First-principles data

## gas-phase reaction CoCp(CO)(PH3) → CoCp(PH3) + CO
a collision-limit estimate on CCSD(T)//PBE0-D3(BJ) results
remark: not checked against measurements; a large T1 diagnostic
log10 k$_{∞}$ (s⁻¹), upper bound, 200 °C: -0.8
log10 k$_{∞}$ (s⁻¹), upper bound, 300 °C: 2.6
log10 k$_{∞}$ (s⁻¹), upper bound, 400 °C: 5.0

## platinum (Pt) (space group Fm$\bar{3}$m), Zr_Pt at the (111) CTB
r2SCAN results
remark: this method missed its lab check
Δγ per 1% of sites (dilute random solution estimate): -6.5 mJ/m²

## rutile TiO2 with 1 In for Ti and 1 Ta for Ti in 8 formula units, lowest arrangement found, stress-free, space group P1, the ideal rutile cell's axes a ≤ b
r²SCAN+rVV10 results
remark: this method missed its lab check; functionals give different space groups; the cell is polar, so this may be a frozen ferroelectric's response; undoped rutile TiO2 comes out much too soft
a-axis soft-mode frequency: 25 1/cm
soft phonon frequency for polarization along b: 25 1/cm
soft-mode frequency (E ∥ c): 90 1/cm
fraction of the a-axis ionic permittivity due to the soft mode: 0.73
ratio of the soft-mode dielectric strength to the ionic permittivity along b: 0.73
Δε$_{soft}$/ε$_{ion}$ along c: 0.40

## CHNH$_{2}$ on Si-terminated MnP-type RhSi(011), axes b < a < c
rev-vdW-DF2 results
net Bader charge of the adsorbate: -0.36 e
ΔΦ upon adsorption (1 adsorbate per 1.58 nm²): -0.54 eV
highest unscaled harmonic adsorbate frequency ω$_{max}$: 3488 1/cm

## Ni(CH$_{3}$N(CH$_{3}$)CH$_{2}$C(CH$_{3}$)O) adspecies on (110)-oriented NiAl ending in a mixed Al/Ni layer
rev-vdW-DF2 results
remark: this method missed its lab check
E$_{form}$ (ref. Ni(s), CH$_{4}$(g), H$_{2}$O(g), NH$_{3}$(g), H$_{2}$(g)): 4.50 eV

## dissociative ionization of gaseous RuCl2Br2 into RuCl2Br + Br⁺ + 2 e⁻ by electron impact
ωB97M-V//ωB97X-D3(BJ) results
remark: not checked against measurements
thermochemical threshold E$_{th}$(0 K): 13.51 eV

## the gas-phase dissociative electron attachment e⁻ + ZnEt(OSiMe3) → ZnEt + OSiMe3⁻
B2GP-PLYP-D3(BJ)//ωB97X-D3(BJ) results
remark: not checked against measurements
thermochemical threshold E$_{th}$(0 K): 1.67 eV

## interstitial H in amorphous In-Ga-Zn oxide (In:Ga:Zn = 3:1:1), mean over samples
DD-PBE0 results
remark: a learned potential made the glass; the activation energy is too high, to judge by measurements
E$_{m}$ (long-range, from the deepest site), q = +1: 1.37 eV

## bare Ir(111), C atom (in C2H6Si; bonded to 3 H and Si; one of 2 alike) of the adsorbed product of the step SiMe3* → SiMe2* + Me* (earlier: SiMe3(NMe2) dissociates at its bond to NMe2), coverage 0.98 per nm²
r²SCAN ΔSCF on r²SCAN+rVV10 geometries results
remark: its lab check passed, but had no case like this; the product may have lower forms
C 1s binding energy (referenced to the Fermi level, calibrated to one measured line): 283.37 eV

## TaC (space group Fm-3m), Co migration by the vacancy mechanism, on Ta's site, paired with a vacancy of Ta
PBEsol on r²SCAN geometries results
remark: not checked against measurements
E$_{b}$(solute–vacancy), with E$_{b}$ > 0 for attraction: -0.03 eV

## amorphous In$_{2}$O$_{3}$, In atom (with a share of the trapped electrons; neighbours O at 2.18, 2.25, 2.25 and 2.26 Å; nearest metal In at 3.08 Å; 1.91 Å from the defect) at an O vacancy holding one H (charge -1; as H on metal; the missing O was bonded to 3 In; nearest metals In at 1.8 Å, In at 1.9 Å, In at 2.2 Å, In at 3.5 Å and In at 3.5 Å)
r2SCAN results
remark: a learned potential made the glass; it may ionize in a larger cell; metals trap two of the electrons, and in HSE06 such forms are almost never as stable as charge +1
change in s-orbital occupation in the atomic sphere relative to the same atom in the defect-free structure: 0.17

## the gas-phase dissociation WOF4(AsH3)⁺ → WOF3(AsH3)⁺ + F
ωB97M-V//ωB97X-D3(BJ) results
remark: not checked against measurements
dissociation energy (T = 0 K): 2.98 eV

## Q³ α-cristobalite SiO$_{2}$(101) surface (4.9 SiOH nm⁻²), band of the Si-O stretch of OH bonded to Hf and Si (mixed with the motion of the slab's own bonds; one mode per cell) at the reacting site before the step O-HfCl3* + H2O → O-HfCl2(OH)* + HCl (earlier: HfCl4 binds at O-H and loses Cl as HCl), cell covering 1.6 square nanometres
r²SCAN+rVV10 results
remark: such values missed their lab check in r2SCAN+rVV10; less sure, as it couples to atoms that were held
harmonic frequency: 829 1/cm
harmonic frequency with H replaced by D: 808 1/cm

## the 180° domain wall on (110) in polar orthorhombic (Pca21) Hf0.5Zr0.5O2, a twin that exchanges a and b, by the operation (b,a,-c), cations ordered in planes that alternate along c
r²SCAN+rVV10 results
remark: not checked against measurements
calculated VBM–CBM gap (of a single domain, on the supercell's k-mesh): 4.52 eV
calculated VBM–CBM gap (with the walls, on the supercell's k-mesh): 4.34 eV
VBM energy measured from the VBM of a single domain: 0.16 eV
ΔE$_{CBM}$ (vs. single domain): -0.02 eV

## gas-phase dissociation SnCl3(NEtMe)⁺ → SnCl3 + NEtMe⁺ (rearranged)
ωB97M-V//ωB97X-D3(BJ) results
remark: not checked against measurements; the ion is at best metastable
dissociation energy (T = 0 K): -0.51 eV

## initially bare a-InGaZnO$_{4}$ with 12.0 HBr adsorbed per nm², simulation cell with a 1.16 nm² cross-section parallel to the surface
rev-vdW-DF2//r²SCAN+rVV10 results
remark: a rebuilt layer, which a real surface needn't reach; one patch of a glass that a learned potential made
vacuum level shift relative to the unmodified surface, referenced to the electrostatic potential deep in the slab: 1.10 eV

## SiCl$_{2}$I$_{2}$ adsorbed on the Si-terminated NiSi$_{2}$(111) surface
r²SCAN+rVV10//rev-vdW-DF2 results
remark: the same calculation in rev-vdW-DF2 missed its lab check on binding energies
Gibbs adsorption energy within the harmonic approximation at 200 °C and 10 Pa: 0.74 eV
Gibbs adsorption energy within the harmonic approximation at 300 °C and 10 Pa: 1.00 eV
Gibbs adsorption energy within the harmonic approximation at 400 °C and 10 Pa: 1.27 eV

## Cl adsorbed on Si-terminated NiSi(001) (MnP structure, one adatom per cell), terminated with the top layer 0.59 Å above the next ((Ni)) layer, surface cell area 103 Å²
LAK + Boltzmann transport results
remark: the same calculation in r2SCAN missed its lab check on pure metals; the bare face reconstructs in this cell
diffuse scattering fraction 1 - p (0 for specular scattering): 0.445
surface-scattering contribution to the resistivity–thickness product per surface, thick-film limit, averaged over current directions: 7.98 μΩ cm nm
surface-scattering contribution to the resistivity–thickness product per surface, thick-film limit, current along [010]: 9.22 μΩ cm nm
surface-scattering contribution to the resistivity–thickness product per surface, thick-film limit, current along [100]: 6.70 μΩ cm nm
σ$_{d}$ (diffuse scattering, per defect): 2.6 Å²
increase in ρt over the clean surface, normalized to 1 defect per nm²: 0.47 μΩ cm nm

## beta-silicon carbide, interstitial helium (He$_{\mathrm{i}}$) diffusion, path: the lowest for long-range travel, charge 0
PBEsol results
remark: not checked against measurements
lowest principal value of the migration dipole tensor, P$_{saddle}$ − ⟨P$_{ground}$⟩ with the ground state averaged over its orientations (positive when it dilates the lattice): -5.9 eV
intermediate principal value of the saddle-point elastic dipole tensor relative to the orientation-averaged ground state (positive = expansive): 6.7 eV
largest principal value of the saddle-point elastic dipole tensor relative to the orientationally averaged ground-state dipole tensor (positive for lattice expansion): 6.7 eV

## amorphous oxide with a metal composition of In:Ga:Zn = 3:2:1, In atom (bonded to 6 O at 2.13 to 2.29 Å), defect-free, melt-quenched sample 2
LAK on r²SCAN geometries results
remark: such values missed their lab check, which had only other elements; a learned potential made the glass
¹¹⁵In NMR quadrupolar coupling parameter C_Q: 139 MHz

## regular Hf-O bond near the interface of orthorhombic Hf0.5Zr0.5O2(100) on amorphous SiO2, 0.2 Å into the orthorhombic Hf0.5Zr0.5O2 from interface 1, total charge 0, reaction: Hf-O + H2 → Hf-H + H-O
HSE06 + transition-state theory with a kT/h prefactor results
remark: one path at one site in one model; not checked against measurements
log10(k$_{f}$/s⁻¹) with zero-point energy correction at 125 °C: -17.4
log10(k$_{f}$/s⁻¹) with zero-point energy correction at 400 °C: -4.8
log10 of the ZPE-corrected reverse rate constant in s⁻¹ at 125 °C: -9.9
log10 of the ZPE-corrected reverse rate constant in s⁻¹ at 400 °C: -0.3

## CHCHCCHO adsorbate on Ru(10$\bar{1}$5)
rev-vdW-DF2 results
shortest C–Ru bond length between adsorbate and surface: 2.07 Å
shortest O–Ru bond length between adsorbate and surface: 2.08 Å
C–H bond length in the adsorbate: 1.10 Å
max. C-C bond length (adsorbate): 1.45 Å
C–O bond length in the adsorbate: 1.35 Å

## gas-phase reaction GePhCl3 → GeCl3 + Ph
a collision-limit estimate on CCSD(T)//PBE0-D3(BJ) results
remark: not checked against measurements
log10 k$_{∞}$ (s⁻¹), upper bound, 200 °C: -21.9
log10 k$_{∞}$ (s⁻¹), upper bound, 300 °C: -14.7
log10 k$_{∞}$ (s⁻¹), upper bound, 400 °C: -9.6

## the reaction Ni(tmeda)Cl2* → Ni(CH3N(CH3)CH2CHN(CH3)CH3)Cl2* + H* on Ni-terminated δ-Ni2Si(100) (axes b < a < c), tmeda: tetramethylethylenediamine
harmonic transition-state theory on r²SCAN+rVV10//rev-vdW-DF2 results
remark: the same calculation in rev-vdW-DF2 missed its lab check on barriers; may be bound too weakly, as this method favours another spin
log10(k$_{f}$/s⁻¹) at 200 °C: 6.9
log10(k$_{f}$/s⁻¹) at 300 °C: 8.2
log10(k$_{f}$/s⁻¹) at 400 °C: 9.2
lg(k$_{rev}$/s⁻¹) at 300 °C, site-normalised, unit coverages: -1.4
log10 of the reactive uptake coefficient per gas-surface collision at T = 300 °C: 0.0

## unimolecular decomposition of CHI$_{3}$(g) to CI$_{3}$(g) and H(g)
ωB97M-V//ωB97X-D3(BJ) results
remark: not checked against measurements
bond dissociation energy at 0 K: 3.90 eV

## thermal ALD of Rh on Rh(111) from RhCl3, then (CH3)3CNH2, doses: 10 Pa for 2 s then 100 Pa for 10 s, with 5 s purges
a mean-field microkinetic model on rev-vdW-DF2 (worse than guessing on published processes) results
remark: this model missed its lab check; no growth of Rh; that may be false, as this functional puts deposition too far uphill; growth may be false, as a reactant would probably just condense
net Rh deposition per ALD cycle at 100 °C: 0.00 atoms/nm²
net Rh deposition per ALD cycle at 200 °C: 0.036 atoms/nm²

## Dy-doped tetragonal (P42/nmc) Hf$_{0.5}$Zr$_{0.5}$O$_{2}$ with Dy on 6.25% of cation sites and compensating vacancies on 1.56% of O sites, 0 GPa, Hf$_{15}$Zr$_{15}$Dy$_{2}$O$_{63}$ quasirandom supercell, single configuration
HSE06 on r²SCAN+rVV10 geometries results
remark: the same calculation in r2SCAN+rVV10 missed its lab check
energy difference from the polar Pca2_1 phase, E − E(Pca2_1): 22.2 meV per formula unit

## reaction Si(NiPr$_{2}$)(g) + e⁻ → Si(g) + NiPr$_{2}$⁺(g, rearranged) + 2e⁻
PBE0-D3(BJ)//ωB97X-D3(BJ) results
remark: not checked against measurements
thermochemical threshold E$_{th}$(0 K): 8.98 eV

## heavily In-doped 4H-SiC (P6_3mc) with 2.78% substitution on the C sublattice (1.3×10²¹ cm⁻³), neutral dopant in a periodic supercell, hexagonal site with 4 Si neighbors, undoped r2SCAN lattice parameters, 3m site symmetry, without SOC
r2SCAN results
remark: not checked against measurements; another form is close in energy, and other methods may prefer it
impurity potential seen by holes 0.27 eV from E$_{V}$ at a crystal momentum transfer of 0.79 Å⁻¹ (rms matrix element × V$_{cell}$): 81 eV Å³

## the gas-phase dissociative electron attachment e⁻ + PI → P⁻ + I
CCSD(T)//ωB97X-D3(BJ) results
remark: not checked against measurements
thermochemical threshold E$_{th}$(0 K): 1.33 eV

## the gas-phase dissociative ionization e⁻ + SiF2ClBr → SiF2Br⁺ + Cl + 2 e⁻
PBE0-D3(BJ)//ωB97X-D3(BJ) results
remark: not checked against measurements
thermochemical threshold E$_{th}$(0 K): 13.24 eV

## bare cubic TaN(100), distorted, reaction HfI4 → HfI3* + I*, cell footprint 1.54 nm²
r²SCAN+rVV10 results
remark: not checked against measurements; a structure isn't fully relaxed; its electronic state is in doubt; the ideal slab's distortion is peculiar to this cell; the product is barely a minimum
energy of the adsorbed products relative to the separated reactants: -3.86 eV